Simulation summary

- monoclinic barium orthotitanate, Ti monovacancy (V_Ti): r²SCAN with HSE06 band edges (remark: further charges may be stable) emission width at 300 K (electron capture at charge -3) 0.57 eV
- Pt2SnS6 in C2/m, S on Sn's site: r²SCAN+rVV10 with HSE06 band edges (remark: further charges may be stable) emission width at 300 K (electron capture at charge +1) 0.22 eV
- ZnSr2O3 in Pnma, Sr on the Zn site (Sr_Zn): r²SCAN with HSE06 band edges emission width at 300 K (electron capture at charge +1) 0.55 eV
- Sr2BN2F in Pnma, Sr monovacancy (V_Sr), 4c site (0.18, 0.25, 0.52): r²SCAN with HSE06 band edges (remark: further charges may be stable) emission width at 300 K (electron capture at charge -1) 0.51 eV
- ZnMg2O3 in P-3m1, Mg monovacancy (V_Mg): r²SCAN with HSE06 band edges emission width at 300 K (electron capture at charge -1) 0.71 eV
- 6H-silicon carbide in P6_3mc, Si monovacancy (V_Si), Wyckoff site 2b, x = 1/3, y = 2/3, z = 0.17: r²SCAN with HSE06 band edges emission width at 300 K (electron capture at charge +2) 0.44 eV
- Zn8Se7S in F-43m, F on the Se site (F_Se), 24g site at (0.5, 0.25, 0.25): r²SCAN with HSE06 band edges emission width at 300 K (hole capture at charge -1) 0.45 eV
- MgTe (magnesium telluride) in F-43m, Te monovacancy (V_Te): r²SCAN+rVV10 with HSE06 band edges (remark: further charges may be stable) emission width at 300 K (hole capture at charge +1) 0.56 eV
- NaPrSe2O8 in P-1, Pr monovacancy (V_Pr): r²SCAN with HSE06 band edges emission width at 300 K (electron capture at charge -2) 0.79 eV
- Rb2CdCl4 (rubidium tetrachlorocadmate) in I4/mmm, Ag on the Cd site (Ag_Cd): r²SCAN+rVV10 with HSE06 band edges emission width at 300 K (electron capture at charge 0) 0.53 eV
- Ga2MgGeN4 in I-42m, N monovacancy (V_N): r²SCAN with HSE06 band edges emission width at 300 K (hole capture at charge 0) 0.50 eV
- Ga2BaSi2O8 in C2/c, Ga on the Si site (Ga_Si), Wyckoff position 8f (0.14, 0.07, 0.9): r²SCAN with HSE06 band edges emission width at 300 K (electron capture at charge 0) 0.72 eV